DFT results

formula	space group	method	remark	result
Al$_2$GaInSe$_6$	Pm	PBE0@PBE	-	calculated band gap E$_g$ 2.5 eV
CrHf	P$\bar{6}$m2	LAK	doubtful: it includes the strain energy of another functional's geometry	ΔE$_f$ 0.6 eV/atom